First-principles data

Crystal & Space group & System & Functional & Remark & Result & observed \\
\hline
monoclinic CdBiS$_2$Br & No. 12 & (100) facet, 13.2 Å film & HSE03 & - & ionisation energy 5.5 eV & - \\
tetragonal BeZnSe$_2$ & No. 122 & zinc-site indium, 1 in 8 & PET-OMat-S (machine-learned potential) & - & substitutional energy 1.4 eV & - \\
hexagonal Hf$_2$S & No. 194 & (10-10) facet, 11.6 Å film & GGA-PBEsol & - & surface energy 2.2 J/m2 & - \\
PbSe & - & atomically thin sheet & r²SCAN & - & electron effective mass m* 0.14 m_0 & - \\
rhombohedral Ga$_2$S$_3$ & No. 167 & (11-20) facet, 9.3 Å film & GGA-PBE & - & ionisation energy 6.3 eV & - \\
Li3As & P6/mmm & (11-20) surface, 11.3 Å film & GGA-PBE & - & surface energy 0.5 J/m2 & - \\
hexagonal ZrTi$_2$ & No. 191 & - & WC & - & density of states within about 0.2 eV of the Fermi energy 1.086 states/eV per atom; Fermi velocity averaged over the Fermi surface 2.536 10⁵ m/s & - \\
zinc-blende SiGe & F-43m & - & WC & - & volume 22 Å³/atom & - \\
tetragonal NiCuAl & No. 107 & (100) facet, 7.3 Å film & LDA & doubtful: it includes the strain energy of another functional's geometry & surface energy 2.3 J/m2 & - \\
cubic MnZrF$_6$ & - & - & GGA-PBEsol & - & calculated largest spacing between adjacent energy levels near the Fermi level 2.366 eV; calculated E$_{LUMO}$ − E$_{HOMO}$ 2.366 eV & - \\
orthorhombic LiCaN & No. 62 & neutral calcium on the lithium site, 24-atom cell & rSCAN & - & calculated largest spacing between adjacent energy levels near the Fermi level 1.649 eV; calculated E$_{LUMO}$ − E$_{HOMO}$ 0.000 eV & - \\
triclinic Hf$_2$ZrSi$_3$N$_8$ & No. 1 & neutral nitrogen-site vacancy (site 1 of 8), 28-atom cell, from the pure elements & r²SCAN & doubtful: it includes the strain energy of another functional's geometry & E$_{form}$ 4.0 eV & - \\
rhombohedral CaZnPI & No. 160 & neutral zinc-site vacancy, 28-atom cell & GGA-PBE & doubtful & total spin magnetic moment of the cell 0.219 Bohr magnetons; maximum spin magnetic moment on a single atom 0.026 Bohr magnetons & - \\
Bi2Te3-type In$_2$Te$_3$ & No. 166 & - & r2SCAN+D3(BJ) & doubtful: it includes the strain energy of another functional's geometry & enthalpy of formation -0.4 eV atom⁻¹ & In2Te3 (F-43m): formation enthalpy -192 kJ/mol, or -0.398 eV/atom \\
BP & - & (110) film, about 8 Å thick, with As for the outermost P & r²SCAN & - & ionisation energy 5.4 eV & - \\
Sb & - & film, in (11-20) orientation,, about 11 Å thick, with As for the outermost Sb & HSEsol & doubtful: the k-points may have missed a band edge, or a crossing of bands & ionisation energy 5.2 eV & - \\
CsCl-type LiAg & No. 221 & (110) facet, 8.9 Å film & r2SCAN+D3(BJ) & - & electron work function 3.4 eV & - \\
trigonal TaNbC & No. 156 & neutral tantalum on the niobium site, 27-atom cell & GGA-PBEsol & - & density of states within about 0.4 eV of the Fermi energy 0.359 states/eV per atom & - \\
orthorhombic Ca$_3$SiO & No. 74 & - & SevenNet-0 (machine-learned potential) & - & enthalpy of formation -1.5 eV atom⁻¹ & - \\
hexagonal GeO$_2$ & - & (0001) facet, 9.5 Å film & PBE0@PBE & - & electron affinity χ 3.7 eV & - \\
Bi2Sb2SeSTe4 & Cm & sheet, 3 layers & PBE0@PBE & doubtful & electron affinity χ 5.2 eV & - \\
gamma-InSe & - & atomically thin sheet, 1 layer & PBE+D3(BJ) & - & cleaving energy 0.3 J/m2 & - \\
orthorhombic MnFe$_2$Al & No. 71 & under +0.75% of biaxial strain in the (100) plane ({110} on the underlying cubic axes) & r²SCAN & doubtful: the moment doesn't fit the electron count, so bands are partly filled on this k-mesh & calculated E$_{LUMO}$ − E$_{HOMO}$ 0.000 eV & - \\
hexagonal MoOs & No. 187 & (11-20) facet, 5.5 Å film & GGA-PBE & - & density of states within about 0.2 eV of the Fermi energy 0.919 states/eV per atom & - \\